Relaxed structures from a DFT study of CHCHCHCHC adsorbed on Si-terminated Mo5Si3(110)

They can include metastable forms and reference structures, such as a clean host or a free molecule. Learned potentials proposed many of the starting structures, and made any amorphous part.

A slab (C5H4Mo30Si24), relaxed in rev-vdW-DF2 with the first 21 atoms held:
63
Lattice="10.0396 0 0 -0.743 10.012 0 0 0 25" pbc="T T F"
Si 9.141 0.834 6
Si 7.344 2.503 6
Si 5.547 4.172 6
Si 3.75 5.84 6
Si 1.953 7.509 6
Si 0.156 9.178 6
Mo 6.842 0.161 7.01
Mo 1.4 1.508 7.01
Mo 3.248 3.498 7.01
Mo 7.846 4.845 7.01
Mo -0.346 6.835 7.01
Mo 4.251 8.183 7.01
Si 4.121 0.834 7.129
Si 0.527 4.172 7.129
Si 6.973 7.509 7.129
Mo 8.93 2.409 8.058
Mo 5.758 2.597 8.058
Mo 5.335 5.746 8.058
Mo 2.164 5.935 8.058
Mo 1.741 9.083 8.058
Mo 8.61 9.272 8.058
Si 7.468 0.827 9.373
Si 0.769 0.855 9.389
Mo 1.43 3.358 9.435
Si 3.908 4.187 9.351
Si 7.199 4.179 9.396
Mo -0.352 4.982 9.431
Mo 7.855 6.685 9.439
Si 0.293 7.501 9.379
Si 3.638 7.469 9.387
Mo 6.095 8.319 9.43
Mo 4.261 10.007 9.421
Mo 3.256 1.647 9.479
Mo 8.962 2.404 10.707
Mo 5.742 2.537 10.732
Mo 1.768 9.133 10.712
Mo 8.611 9.261 10.722
Mo 5.332 5.736 10.848
Mo 2.136 5.935 10.784
Mo 6.85 0.133 11.729
Mo 3.174 3.586 11.683
Mo 7.894 4.852 11.744
Mo -0.382 6.809 11.723
Mo 4.265 8.27 11.707
Mo 1.421 1.481 11.829
Si 0.518 4.17 11.826
Si 6.958 7.503 11.84
Si 4.189 0.815 11.971
Si 7.429 2.495 12.711
Si 1.951 7.604 12.727
Si 0.153 9.149 12.745
Si 9.145 0.813 12.775
Si 5.611 4.039 12.779
Si 3.732 5.96 12.864
C 3.064 1.852 13.098
C 3.321 2.976 13.906
H 2.465 3.425 14.428
C 4.68 3.477 14.424
C 4.003 5.836 14.715
H 5.261 2.693 14.936
C 4.511 4.708 15.252
H 3.847 6.725 15.332
H 4.806 4.669 16.308

A slab (C5H4Mo30Si24), relaxed in rev-vdW-DF2 with the first 21 atoms held:
63
Lattice="10.0396 0 0 -0.743 10.012 0 0 0 25" pbc="T T F"
Si 9.141 0.834 6
Si 7.344 2.503 6
Si 5.547 4.172 6
Si 3.75 5.84 6
Si 1.953 7.509 6
Si 0.156 9.178 6
Mo 6.842 0.161 7.01
Mo 1.4 1.508 7.01
Mo 3.248 3.498 7.01
Mo 7.846 4.845 7.01
Mo -0.346 6.835 7.01
Mo 4.251 8.183 7.01
Si 4.121 0.834 7.129
Si 0.527 4.172 7.129
Si 6.973 7.509 7.129
Mo 8.93 2.409 8.058
Mo 5.758 2.597 8.058
Mo 5.335 5.746 8.058
Mo 2.164 5.935 8.058
Mo 1.741 9.083 8.058
Mo 8.61 9.272 8.058
Mo 5.021 0.011 9.405
Si 0.76 0.829 9.396
Si 7.474 0.849 9.394
Mo 3.234 1.652 9.392
Mo 1.403 3.354 9.434
Si 3.874 4.187 9.393
Si 7.208 4.16 9.401
Mo -0.352 4.991 9.431
Mo 7.856 6.683 9.41
Si 0.288 7.522 9.401
Si 3.606 7.503 9.374
Mo 6.081 8.328 9.402
Mo 8.935 2.431 10.813
Mo 5.724 2.584 10.783
Mo 5.338 5.766 10.8
Mo 2.143 5.919 10.779
Mo 1.773 9.097 10.803
Mo 8.6 9.254 10.784
Si 4.111 0.847 11.724
Mo 1.473 1.531 11.732
Mo 3.214 3.424 11.726
Mo 7.871 4.901 11.744
Mo -0.39 6.795 11.746
Mo 4.327 8.198 11.727
Mo 6.901 0.098 11.806
Si 0.519 4.17 11.843
Si 6.999 7.485 11.761
Si 9.264 0.893 12.813
Si 7.29 2.535 12.801
Si 5.536 4.185 12.816
Si 3.651 5.695 12.814
Si 1.907 7.502 12.801
Si 0.14 9.158 12.809
C 7.62 0.959 13.741
C 4.573 7.898 13.985
C 4.832 9.307 14.012
C 6.23 9.721 14.041
C 3.289 7.098 14.116
H 4.773 0.019 14.184
H 5.471 7.3 14.206
H 6.914 8.906 14.32
H 2.95 6.843 15.136

A slab (C5H4Mo30Si24), relaxed in rev-vdW-DF2 with the first 21 atoms held:
63
Lattice="10.0396 0 0 -0.743 10.012 0 0 0 25" pbc="T T F"
Si 9.141 0.834 6
Si 7.344 2.503 6
Si 5.547 4.172 6
Si 3.75 5.84 6
Si 1.953 7.509 6
Si 0.156 9.178 6
Mo 6.842 0.161 7.01
Mo 1.4 1.508 7.01
Mo 3.248 3.498 7.01
Mo 7.846 4.845 7.01
Mo -0.346 6.835 7.01
Mo 4.251 8.183 7.01
Si 4.121 0.834 7.129
Si 0.527 4.172 7.129
Si 6.973 7.509 7.129
Mo 8.93 2.409 8.058
Mo 5.758 2.597 8.058
Mo 5.335 5.746 8.058
Mo 2.164 5.935 8.058
Mo 1.741 9.083 8.058
Mo 8.61 9.272 8.058
Si 0.778 0.837 9.379
Si 7.476 0.82 9.39
Mo 1.415 3.354 9.435
Si 3.864 4.181 9.384
Si 7.218 4.17 9.377
Mo -0.358 4.992 9.428
Mo 7.859 6.689 9.425
Si 0.274 7.508 9.372
Si 3.643 7.509 9.387
Mo 6.085 8.331 9.444
Mo 5.012 0.011 9.471
Mo 3.239 1.662 9.479
Mo 8.958 2.403 10.722
Mo 5.753 2.561 10.729
Mo 5.332 5.754 10.72
Mo 2.171 5.946 10.72
Mo 1.761 9.082 10.711
Mo 8.592 9.283 10.737
Mo 7.875 4.879 11.715
Mo -0.362 6.817 11.723
Mo 6.87 0.215 11.846
Mo 1.361 1.546 11.781
Mo 3.256 3.528 11.786
Si 0.532 4.191 11.823
Si 6.995 7.491 11.794
Si 4.117 0.765 11.891
Mo 4.233 8.205 11.881
Si 7.389 2.581 12.742
Si 5.583 4.191 12.72
Si 0.139 9.152 12.72
Si 9.148 0.854 12.84
Si 3.755 5.842 12.805
Si 1.903 7.503 12.758
C 3.207 1.771 13.228
C 4.574 9.638 13.227
H 2.165 1.383 13.573
C 5.652 0.335 14.377
C 3.883 2.099 14.468
C 5.037 1.501 14.929
H 5.666 9.87 15.016
H 3.406 2.843 15.12
H 5.471 1.885 15.855

A slab (C5H4Mo30Si24), relaxed in rev-vdW-DF2 with the first 21 atoms held:
63
Lattice="10.0396 0 0 -0.743 10.012 0 0 0 25" pbc="T T F"
Si 9.141 0.834 6
Si 7.344 2.503 6
Si 5.547 4.172 6
Si 3.75 5.84 6
Si 1.953 7.509 6
Si 0.156 9.178 6
Mo 6.842 0.161 7.01
Mo 1.4 1.508 7.01
Mo 3.248 3.498 7.01
Mo 7.846 4.845 7.01
Mo -0.346 6.835 7.01
Mo 4.251 8.183 7.01
Si 4.121 0.834 7.129
Si 0.527 4.172 7.129
Si 6.973 7.509 7.129
Mo 8.93 2.409 8.058
Mo 5.758 2.597 8.058
Mo 5.335 5.746 8.058
Mo 2.164 5.935 8.058
Mo 1.741 9.083 8.058
Mo 8.61 9.272 8.058
Mo 4.994 0.005 9.424
Si 0.767 0.833 9.382
Si 7.465 0.846 9.392
Mo 3.23 1.647 9.426
Mo 1.403 3.35 9.409
Si 3.883 4.173 9.395
Si 7.231 4.184 9.426
Mo -0.365 5.001 9.439
Mo 7.868 6.686 9.438
Si 0.281 7.508 9.385
Si 3.623 7.494 9.383
Mo 6.083 8.322 9.401
Mo 5.748 2.588 10.722
Mo 1.746 9.087 10.731
Mo 8.597 9.257 10.739
Mo 8.931 2.455 10.783
Mo 5.378 5.742 10.787
Mo 2.135 5.928 10.755
Mo 6.8 0.072 11.726
Mo 1.406 1.524 11.731
Mo 3.167 3.452 11.732
Mo 4.26 8.187 11.727
Si 4.119 0.83 11.827
Si 0.55 4.135 11.776
Si 6.919 7.535 11.76
Mo -0.33 6.858 11.86
Mo 7.883 4.919 12.056
Si 7.269 2.357 12.727
Si 9.11 0.802 12.764
Si 5.411 4.076 12.751
Si 3.728 5.808 12.766
Si 1.995 7.533 12.8
Si 0.191 9.224 12.777
H 9.225 7.025 13.615
C 8.738 5.937 13.672
C 6.948 3.848 13.807
C 8.775 5.777 15.046
C 7.148 3.952 15.22
H 9.403 6.465 15.626
C 8.025 4.832 15.793
H 6.579 3.278 15.87
H 8.142 4.835 16.878

A slab (C5H4Mo30Si24), relaxed in rev-vdW-DF2 with the first 21 atoms held:
63
Lattice="10.0396 0 0 -0.743 10.012 0 0 0 25" pbc="T T F"
Si 9.141 0.834 6
Si 7.344 2.503 6
Si 5.547 4.172 6
Si 3.75 5.84 6
Si 1.953 7.509 6
Si 0.156 9.178 6
Mo 6.842 0.161 7.01
Mo 1.4 1.508 7.01
Mo 3.248 3.498 7.01
Mo 7.846 4.845 7.01
Mo -0.346 6.835 7.01
Mo 4.251 8.183 7.01
Si 4.121 0.834 7.129
Si 0.527 4.172 7.129
Si 6.973 7.509 7.129
Mo 8.93 2.409 8.058
Mo 5.758 2.597 8.058
Mo 5.335 5.746 8.058
Mo 2.164 5.935 8.058
Mo 1.741 9.083 8.058
Mo 8.61 9.272 8.058
Mo 4.997 0 9.434
Si 0.758 0.836 9.382
Si 7.461 0.842 9.381
Mo 3.235 1.636 9.425
Mo 1.419 3.34 9.411
Si 3.896 4.163 9.378
Si 7.208 4.163 9.368
Mo 7.864 6.68 9.436
Si 0.263 7.512 9.392
Si 3.648 7.489 9.377
Mo 6.103 8.32 9.441
Mo -0.341 4.98 9.476
Mo 8.948 2.409 10.743
Mo 5.735 2.554 10.736
Mo 2.157 5.92 10.712
Mo 1.75 9.089 10.722
Mo 8.604 9.257 10.743
Mo 5.35 5.753 10.767
Mo 6.824 0.106 11.719
Mo 1.393 1.496 11.741
Mo 3.193 3.467 11.697
Mo 7.836 4.795 11.734
Mo 4.267 8.186 11.735
Si 4.116 0.831 11.847
Mo -0.301 6.839 11.848
Si 6.994 7.481 11.826
Si 0.609 4.117 11.883
Si 9.102 0.825 12.77
Si 7.246 2.449 12.839
Si 5.457 4.086 12.756
Si 3.71 5.802 12.771
Si 1.997 7.516 12.751
Si 0.162 9.194 12.792
C 9.569 5.177 13.075
C 8.763 4.491 13.986
H 9.037 3.437 14.182
C 6.239 3.19 14.336
H 5.521 2.481 14.776
C 7.813 4.994 14.967
C 6.702 4.256 15.232
H 8.008 5.942 15.476
H 6.025 4.556 16.038
